DFT results

[r2SCAN on r2SCAN+rVV10 geometries] free-standing (110) film of 12 cation layers cut from zinc blende (F-43m) AlN, 4.4 x 4.4 x 4.4 Å reference cell for hkl, uncovered surfaces (remark: not checked against measurements): surface energy (mean of both faces) = 2.55 J/m2, energy relative to the bulk wurtzite (P63mc) phase = 404.7 meV per cation, energy of the crystal that it was cut from relative to the bulk wurtzite (P63mc) phase = 48.1 meV per cation, magnitude of the difference between its faces' vacuum levels = 0.00 eV
[rev-vdW-DF2//PBE0-D3(BJ)] gas-phase reaction Al(CH3O)(CH3)2 → AlH(CH3)2 + HCHO (remark: the same calculation in ωB97M-V missed its lab check on main-group barriers; the saddle lies below the separated products): activation enthalpy at 298 K (one step) = 174.8 kJ/mol
[RPBE at r2SCAN's lattice] diamond cubic Si (space group Fd-3m), C on Si's site next to Pt on Si's site, charge 0, C3v symmetry, local vibrational mode: the highest of 2, 2-fold degenerate: harmonic wavenumber (64-site cell, one k-point) = 673 cm-1
[r2SCAN-D4/SMD//B3LYP-D4] aqueous reaction H3PO4 + Si(OH)3(OSiF2(OSi(OH)3)) → SiF2(OSi(OH)3)(OP(O)(OH)2) + Si(OH)4, un-ionized molecules at 1 M in pure water, without explicit solvation (remark: checked against only a few measurements): Gibbs energy of reaction at 25 °C = 15.4 kJ/mol